Simulation summary

| Crystal | System | Functional | Remark | Result |
|---|---|---|---|---|
| the aqueous cleavage of the Zr-O bond of ZrF3-OZr(OH)3 (a cluster model of ZrO2) by HF with H3O⁺ | 3 further explicit waters, etchant at 1 mol/L, its parts already together, a path on which the metal first binds the new group | LC-ωPBE-D3(BJ)/SMD//B3LYP-D4 | this method missed its lab check; the metal has fewer neighbors than in many solids, so may react far more easily than its film; the metal may hold too few waters; ωB97M-V's barriers on metals are below measured ones; forms with a further bridge, which can be much lower, were left out | Gibbs free energy barrier at 25 °C (largest rise from the reactants or any preceding minimum) 58.0 kJ mol⁻¹; base-10 logarithm of the per-bond Eyring rate in s⁻¹ at 25 °C and a pre-associated etchant concentration of 1 mol L⁻¹ 2.6 |
| hole-induced peroxide defect (self-trapped holes, net charge +2) in amorphous In-Ga-Zn oxide of atomic ratio In:Ga:Zn = 1:2:1 | on atoms within a few Å of an O site at the top of the valence band, originally bonded to Ga at 1.88 Å, Zn at 1.95 Å, Zn at 2.00 Å, Zn at 2.08 Å | HISS | a learned potential made the glass; not checked against measurements, and a related check on crystals missed; a single hole may be bound too weakly; one site in one model; includes a lasting rearrangement of the glass; a lower form of another sort isn't counted | effective U parameter (correlation energy) -1.97 eV |
| CN adsorbed on Al3Sc(111) exposing both Al and Sc atoms | - | optB88-vdW//rev-vdW-DF2 | the same calculation in rev-vdW-DF2 missed its lab check; the surface itself rearranges | formation energy (gas-phase references: CH4, NH3, H2) 1.64 eV |
| bare Ru(0001) | reaction HfCp(NMe2)3 → C11H22HfN3* + H* (by C-H scission; HfCp(NMe2)3 = (cyclopentadienyl)tris(dimethylamido)hafnium) at a full inhibitor layer of benzaldehyde (bound by benzaldehyde → C7H5O* + ½ H2; 2.5 per nm²), less one molecule per cell,, 1.57 nm² cell, gas at 10 Pa | transition-state theory on rev-vdW-DF2//r2SCAN+rVV10 | not checked against measurements; an unconfirmed saddle; with estimated vibrations | activation energy of the reaction from the adsorbed state, from the local Arrhenius slope at 250 °C 0.50 eV; base-10 logarithm of the unimolecular rate constant from the adsorbed state in s⁻¹ at 250 °C 3.5; log10 of the back-reaction rate constant in s⁻¹ at 250 °C 8.8; log10 of the reaction probability per impingement at T = 250 °C -7.2 |
| elementary step CH3CH2CH2* + * → CH3CHCH2* + H* on CoSi2(111) with Si termination | - | harmonic transition-state theory on RPBE//rev-vdW-DF2 | - | lg(k_fwd/s⁻¹) at 200 °C 0.5; lg(k_fwd/s⁻¹) at 300 °C 2.7; lg(k_fwd/s⁻¹) at 400 °C 4.2; log10(k_rev/s⁻¹) at 300 °C, per site at unit coverages 9.6 |
| N-doped amorphous In-Ga-O (one N_O, In:Ga = 1:2) | at an O site originally bonded to Ga at 1.78 Å, In at 2.05 Å, In at 2.12 Å | HSE06 (relaxed in HSE06) | a learned potential made the glass; not checked against measurements, and a related check on crystals missed; one site in one model | reaction energy for filling the oxygen vacancy with ½N2 (charge state 0 → -1, Fermi level at the CBM, negative if favorable) 0.94 eV; reaction energy for filling the oxygen vacancy with ½N2 (charge state +2 → -1, Fermi level at the CBM, negative if favorable) -0.72 eV |
| aluminum–osmium neutral-atom pair in isolation | lowest electronic state found, relative to the separate atoms | scalar-relativistic LDA | not checked against measurements | two-body interaction energy at 0.6 Å separation 774.8 eV; two-body interaction energy at 0.7 Å separation 455.1 eV; two-body interaction energy at 0.8 Å separation 279.6 eV |
| gas-phase reaction Si(OiPr)4 + H2O → Si(OH)(OiPr)3 + iPrOH | - | ωB97M-V//PBE0-D3(BJ) | not checked against measurements; the barrier from the reactants' complex may be much higher | ΔH^‡ at 298 K for one step, referenced to isolated reactants 86.8 kJ mol⁻¹; Gibbs free energy of activation at 298 K and 1 bar (one step, relative to separated reactants) 138 kJ mol⁻¹; Gibbs free energy of activation at 500 K and 1 bar (one step, relative to separated reactants) 172 kJ mol⁻¹; Gibbs free energy of activation at 700 K and 1 bar (one step, relative to separated reactants) 206 kJ mol⁻¹ |